## VSbO₅ (C2/c)
r2SCAN+U results
volume: 14 Å³ per atom

## Sc-Mn-Pd compound ScMn₂Pd₉ (P4/mmm)
Meep, on r2SCAN results
wire-grid extinction ratio at 365 nm: 28.0 dB
wire-grid transmittance at 365 nm: 66 %

## Mg₃SeS₂ (P3̄m1)
hybrid DFT (HSE06) results
theoretical band gap: 2.9 eV

## zirconium manganese silicide Zr₃Mn₄Si₄ (Immm), gap: HSE06, wavelength: 365, period: 100, width: 30, height: 150
an index that was given by hand results
remark: with an index that was given by hand
wire-grid extinction ratio at 365 nm: 29.9 dB
wire-grid transmittance at 365 nm: 67 %
film's refractive index n at 365 nm: 2.26
film's extinction coefficient k at 365 nm: 3.02

## ordered Zr₀.₇₅Ti₀.₂₅O₂ (I4̄2m)
r2SCANh results
theoretical band gap: 4.8 eV

## CaMg3SiN4 (I41/a), temperature: 300
Boltzmann equation in PET-MAD, on a structure that the potential relaxed and DFT didn't results
mean lattice thermal conductivity at 300 K by the Boltzmann equation in a learned potential: 4.32 W/(m K)
lattice thermal conductivity in its best direction at 300 K by the Boltzmann equation in a learned potential: 4.41 W/(m K)
lattice thermal conductivity in its worst direction at 300 K by the Boltzmann equation in a learned potential: 4.15 W/(m K)
ratio of the best direction's lattice thermal conductivity to the worst's at 300 K by the Boltzmann equation in a learned potential: 1.06
mean lattice thermal conductivity with one isotope of each element at 300 K by the Boltzmann equation in a learned potential: 4.36 W/(m K)
mean width of the phonons, as a share of their frequency, at 300 K by the Boltzmann equation in a learned potential: 1.50 %

## HfNiBi (Pmma)
r2SCAN+rVV10 results
net magnetic moment: 0.0 μB per atom

## MgCd2O3 (P-3m1)
HSEsol results
volume: 11 Å³ per atom